DFT results

According to r²SCAN, FeCo2GaN in P4/mmm has a number of 3d electrons per iron atom in filled states of 6.7, a Fe 3d-band center vs. EF (occupied states) of -2.80 eV, a number of 3d electrons per cobalt atom in filled states of 7.8, a Co 3d-band center vs. EF (occupied states) of -2.02 eV, a number of 4s electrons per gallium atom in filled states of 1.3 and a Ga 4s-band center vs. EF (occupied states) of -7.90 eV.
According to r²SCAN, Li2CaNpS4 in I-4m2, #119 has an ab-plane hole mass of 3.1 m_e and a hole mass parallel to the c-axis of 11 m_e.
According to r²SCAN+rVV10, C14H21NO2S in P1, #1 has an effective mass of holes at 20° to the ac-plane normal of 11 m_e and an effective hole mass along a direction tilted 13° from the c axis of 31 m_e.
At the r²SCAN level, In4Sb2S9 in P-3c1, #165 shows an average QTAIM atomic volume of In of 15.9 Å³, an average QTAIM atomic volume of Sb of 20.4 Å³ and an average QTAIM atomic volume of S of 27.5 Å³.
According to r²SCAN, LaPO4 in I41/a has an E_above_hull of 59 meV/atom, a cohesive energy (E_coh) of 6.35 eV per atom and a ρ of 5.23 g/cm3. As measured, LaPO4 (monazite, P21/c) has a density of 5.08 g/cm³ (calculated from cell).
According to r²SCAN, SrPb2NpO8 in Cmmm, #65 has a mean atomic volume of 15 Å^3/atom.
According to r²SCAN, Ba3Co4Ge4 in I-43m, #217 has a volume-specific absorption cross-section σ_abs/V of a small sphere in H₂O (400–700 nm) of 19 μm²/μm³ and a volume-specific absorption cross-section σ_abs/V of a small sphere in H₂O (700–1350 nm) of 5.4 μm²/μm³.
At the r²SCAN level, Y3AlN2 in P6_3/mmc, #194 shows a shear modulus G of 73.8 GPa, a Young's modulus E of 181 GPa, a transverse contraction ratio of 0.22, a ρ of 4.84 g/cm3, a bulk modulus −V(∂P/∂V) of 109 GPa and a universal elastic anisotropy (AU) of 0.01.
At the r²SCAN shifted to the HSE06 gap level, CaZnAsF in P4/nmm, #129 shows a static refractive index n(0) of 2.74, an optical permittivity ε_opt of 7.50, a 589 nm refractive index of 3.01, a long-wavelength refractive-index anisotropy of 0.213, a Δn(589 nm) of 0.337 and a direct absorption edge (α = 1 μm⁻¹) of 2.79 eV.
At the r²SCAN+U level, NaLiMoF6 in C2/c shows an average net Bader charge per Na atom of 0.92 e, an average net Bader charge per Li atom of 0.92 e, an average net Bader charge per Mo atom of 2.63 e and an average net Bader charge per F atom of -0.74 e.
At the r²SCAN+rVV10 shifted to the HSE06 gap level, Sr3GeS4 in Pmm2 shows a calculated absorption threshold measured from the band-gap energy of 0.04 eV, a direct absorption edge (α = 10 μm⁻¹) of 1.91 eV, a direct absorption coefficient at 589 nm of 8.0 per μm and a limiting efficiency of a 0.5-micrometre-thick solar cell based on the direct absorption spectrum of 25.2 %.
According to r²SCAN, FeRh3Ga2 in P4/mmm, #123 has a volume-specific absorption cross-section σ_abs/V of a small sphere in H₂O (400–700 nm) of 11 μm²/μm³ and a volume-specific absorption cross-section σ_abs/V of a small sphere in H₂O (700–1350 nm) of 5.4 μm²/μm³.
At the r²SCAN level, Ni5Ga2Sb in I4/mmm, #139 shows an energy width ΔE of the hyperbolic window of 0.00 eV and an average interband dielectric loss factor ε″ over the 800–2500 nm band of 56.
According to r²SCAN+rVV10, Sr2OTe in Cmcm, #63 has an elastic stiffness C11 of 94.7 GPa, an elastic stiffness C12 of 42.8 GPa, an elastic stiffness C13 of 20.4 GPa, an elastic stiffness C22 of 76.2 GPa, an elastic stiffness C23 of 21.2 GPa and an elastic stiffness C33 of 75.2 GPa.
According to r²SCAN, LiEu4B3N6 in Im-3m, #229 has an interband ε2 at 3 eV of 0.61 and an interband ε2 at 5 eV of 3.6.
According to r²SCAN+U, V4O5F7 in P1, #1 has a number of 3d electrons per vanadium atom in filled states of 2.8, a mean energy of the filled vanadium 3d states measured from the valence band edge of -3.76 eV, a number of 2p electrons per oxygen atom in filled states of 4.6, a mean energy of the filled oxygen 2p states measured from the valence band edge of -3.53 eV, a number of 2p electrons per fluorine atom in filled states of 5.6 and a mean energy of the filled fluorine 2p states measured from the valence band edge of -4.54 eV.